{"formula": "tetragonal intermetallic Al₃Nb", "sg": "I4/mmm", "case": "Co dopant on an Al site (CoAl), Al 4d site, D0_22 structure", "xc": "PBEsol + defect scattering theory", "remark": "not checked against measurements; only the initial slope, as a whole at.% may add far less; the functionals differ widely", "direction-averaged residual resistivity per atomic percent in the dilute limit [μΩ cm per at.%]": 199}
{"formula": "zincblende GaAs", "sg": "F4̄3m", "case": "Cl dopant on an As site (ClAs), charge +1, spin 1/2, about C3v symmetry, nucleus: As with 4 Ga at 2.44 to 2.45 Å, 10.19 Å from the atom with the most spin, mean of 3 alike", "xc": "PBEsol on HSE06 geometries", "remark": "this charge is never the stable one; the isotropic part lacks core polarization; in a test radical the isotropic part was over 25% off the all-electron value", "isotropic part of the ⁷⁵As hyperfine interaction [MHz]": 27.1, "⁷⁵As dipolar hyperfine coupling A_dip (A∥ = A_iso + 2A_dip) [MHz]": 0.32}
{"formula": "4H-SiC", "case": "O interstitial (Oᵢ), 4H polytype, charge +1, spin 1/2, about Cs symmetry, nucleus: Si with 4 C at 1.86 to 1.89 Å, 4.41 Å from the atom with the most spin, mean of 2 alike", "xc": "HSE06", "remark": "the isotropic part lacks core polarization", "eigenvalue of A(²⁹Si) closest to zero [MHz]": -9.97, "middle principal silicon-29 HFC value by magnitude [MHz]": -10.1, "largest-magnitude principal value of the ²⁹Si hyperfine tensor [MHz]": -14.4}
{"formula": "(Ca, Ta) co-doped monoclinic ZrO₂ (P21/c) with 3.12% Ca and 6.25% Ta on the cation sites", "case": "stress-free, Zr₂₉Ta₂CaO₆₄ SQS supercell, one configuration", "xc": "r2SCAN", "remark": "not checked against measurements", "orientationally averaged ε∞": 4.86}